Computed values

SiC in P6$_{3}$mc, #186, Cu on Si's site at the Si core of the basal 30° Shockley partial, 4H polytype, Burgers vector 1/3⟨1-100⟩, line along ⟨11-20⟩, glide plane (0001), core structure: glide set, with its core atoms paired along the line, one defect per 12.3 Å of line; r2SCAN meta-GGA (remark: this method missed its lab check in Si); defect–dislocation binding energy at midgap E$_{F}$, q = 0 at the core and q = -1 in the bulk, positive for attraction: 2.11 eV; segregation energy to the dislocation for charge state +1, sign chosen so that positive means attraction: 2.96 eV; segregation energy to the dislocation for charge state 0, sign chosen so that positive means attraction: 2.45 eV; segregation energy to the dislocation for charge state -1, sign chosen so that positive means attraction: 2.06 eV; segregation energy to the dislocation for charge state -2, sign chosen so that positive means attraction: 1.19 eV
Si in Fd$\bar{3}$m, #227, interstitial Fe at the 90° Shockley partial, Burgers vector 1/6⟨112⟩, line along ⟨110⟩, glide plane (111), core structure: glide set, with the double-period reconstruction, one defect per 15.4 Å of line; HSE06 on r2SCAN geometries (remark: the same calculation in r2SCAN missed its lab check); segregation energy to the dislocation for charge state +1, sign chosen so that positive means attraction: 0.16 eV; segregation energy to the dislocation for charge state 0, sign chosen so that positive means attraction: 0.18 eV
GaN in P63mc, Mg on Ga's site at the threading mixed (a+c) dislocation, Burgers vector 1/3⟨11-23⟩, line along [0001], glide plane (1-100), lowest core structure found, one defect per 10.4 Å of line; dielectric-dependent r2SCAN hybrid on r2SCAN geometries (remark: the same calculation in r2SCAN missed its lab check in Si; may not be converged with the cell's size; an atom probe ranks the edge and mixed cores the other way); segregation energy to the dislocation for charge state -1, sign chosen so that positive means attraction: 1.02 eV
Cu in Fm$\bar{3}$m, #225, Nb on Cu's site at the 1/2⟨110⟩ edge dislocation, Burgers vector 1/2⟨110⟩, line along ⟨112⟩, glide plane (111), one defect per 8.7 Å of line; r2SCAN on PBEsol geometries (remark: this method missed its lab check); binding energy to the dislocation (positive = attractive): 0.35 eV
aluminum nitride (AlN) in P6$_{3}$mc, #186, N vacancy at the threading edge (a-type) dislocation, Burgers vector 1/3⟨11-20⟩, line along [0001], glide plane (1-100), core structure: 4 ring, one defect per 10.0 Å of line; HSE06 on r2SCAN geometries (remark: the same calculation in r2SCAN missed its lab check in Si; may include the metastable core's own relaxation); segregation energy to the dislocation for charge state +1, sign chosen so that positive means attraction: 2.35 eV; segregation energy to the dislocation for charge state +3, sign chosen so that positive means attraction: 4.14 eV; segregation energy to the dislocation for charge state +2, sign chosen so that positive means attraction: 3.66 eV; segregation energy to the dislocation for charge state 0, sign chosen so that positive means attraction: 3.47 eV; segregation energy to the dislocation for charge state -1, sign chosen so that positive means attraction: 4.83 eV
gallium arsenide (GaAs) in F$\bar{4}$3m, #216, As on Ga's site at the As core of the 90° Shockley partial, Burgers vector 1/6⟨112⟩, line along ⟨110⟩, glide plane (111), core structure: glide set, with the double-period reconstruction, one defect per 16.0 Å of line; HSE06 on r2SCAN geometries (remark: the same calculation in r2SCAN missed its lab check in Si; includes the potential of a charged line, which depends on the cell); E$_{b}$ to the dislocation (E$_{b}$ > 0 attractive), E$_{F}$ − E$_{VBM}$ = 0.25 eV: 0.35 eV; E$_{b}$ to the dislocation (E$_{b}$ > 0 attractive), E$_{F}$ − E$_{VBM}$ = 1.11 eV: 2.20 eV
Ge in Fd$\bar{3}$m, #227, interstitial H at the perfect screw dislocation, Burgers vector 1/2⟨110⟩, line along ⟨110⟩, core structure: glide set, reconstructed with a double period, one defect per 16.1 Å of line; r2SCAN meta-GGA (remark: this method missed its lab check in Si); segregation energy to the dislocation for charge state +1, sign chosen so that positive means attraction: 0.78 eV; segregation energy to the dislocation for charge state -1, sign chosen so that positive means attraction: 1.03 eV
Ru in P63/mmc, Cu on Ru's site at the prismatic ⟨a⟩ edge dislocation, Burgers vector 1/3⟨11-20⟩, line along [0001], glide plane (1-100), one defect per 8.5 Å of line; RPBE on PBEsol geometries (remark: the same calculation in r2SCAN missed its lab check in other metals); binding energy to the dislocation (positive = attractive): 0.74 eV
Mo in Im$\bar{3}$m, #229, Ta on Mo's site at the 1/2⟨111⟩ edge dislocation, Burgers vector 1/2⟨111⟩, line along ⟨112⟩, glide plane (110), one defect per 7.7 Å of line; DFT (PBEsol) (remark: the same calculation in r2SCAN missed its lab check in other metals); binding energy to the dislocation (positive = attractive): 0.23 eV
Ir in Fm$\bar{3}$m, #225, Mn on Ir's site at the 1/2⟨110⟩ edge dislocation, Burgers vector 1/2⟨110⟩, line along ⟨112⟩, glide plane (111), one defect per 9.4 Å of line; r2SCAN on PBEsol geometries (remark: this method missed its lab check in other metals); binding energy to the dislocation (positive = attractive): 0.35 eV
W in Im$\bar{3}$m, #229, interstitial W at the 1/2⟨111⟩ edge dislocation, Burgers vector 1/2⟨111⟩, line along ⟨112⟩, glide plane (110), one defect per 7.7 Å of line; DFT (PBEsol) (remark: the same calculation in r2SCAN missed its lab check; may not be converged with the cell's size); binding energy to the dislocation (positive = attractive): 9.11 eV
Rh in Fm$\bar{3}$m, #225, Pt on Rh's site at the 1/2⟨110⟩ 60° dislocation, Burgers vector 1/2⟨110⟩, line along ⟨110⟩, glide plane (111), one defect per 8.0 Å of line; DFT (PBEsol) (remark: the same calculation in r2SCAN missed its lab check in other metals); binding energy to the dislocation (positive = attractive): 0.13 eV
Al in Fm$\bar{3}$m, #225, Au on Al's site at the 1/2⟨110⟩ edge dislocation, Burgers vector 1/2⟨110⟩, line along ⟨112⟩, glide plane (111), one defect per 9.8 Å of line; RPBE on PBEsol geometries (remark: the same calculation in r2SCAN missed its lab check); binding energy to the dislocation (positive = attractive): 0.12 eV